First-principles data

compound & space group & case & method & remark & result \\
\hline
V4GaGe (vanadium gallium germanide) & No. 123 & Sn_{Ge}, 1/4 substitution & N12 & - & electronic density of states near the Fermi level (within about 0.4 eV) 0.788 states/eV per atom \\
intermetallic Sc2CoGa & No. 225 & - & DFT-PBEsol & not the ground state & mean atomic volume 16.4 Å^3/atom \\
intermetallic Co2Pd2Ni(11-20) & No. 160 & d_slab = 3.9 Å & DFT-PBEsol & - & net magnetization 1.07 Bohr magnetons per atom \\
ScAgZnAl & F-43m & (110) surface, 4.5 Å film & SevenNet-0 (machine-learned potential) & - & surface energy γ 1.03 J/m² \\
TaNb2CrN2 & P4/nmm & (100) surface, 4.6 Å film & PBEsol+DMFT & - & maximum PM-phase persistent d-shell moment 0.318 Bohr magnetons; highest instantaneous on-site magnetic moment of the d electrons 2.008 Bohr magnetons; mass enhancement m*/m 1.159 \\
Mg4NiO5 (magnesium nickel oxide) & No. 12 & (100) slab, d_slab = 4.3 Å & vdW-DF2 & doubtful & net magnetization 0.10 Bohr magnetons per atom \\
intermetallic Nb14ZnSn & No. 123 & Ta_{Nb} (site 1 of 5), 1/28 substitution & DFT-r2SCAN & - & substitutional energy 0.11 eV \\
Mg2MnSe3 (magnesium manganese selenide) & No. 8 & - & DFT-PBEsol & not the ground state; doubtful: it relaxed to a cell whose proportions differ from the given one's by over 8% & largest local magnetic moment (spin contribution) 4.146 Bohr magnetons \\